Crystal; Symmetry; Method; Result
NaLaCrOsO₆; P2₁, no. 4; r2SCAN+U; ΔE_f -2.35 eV atom⁻¹
Pb₄O(SO₄)₃; I-4, no. 82; PBE; "mass density 6.33 g cm⁻³; signed distance to the hull of all other phases (positive above) 77 meV per atom; cohesive energy 4.42 eV atom⁻¹"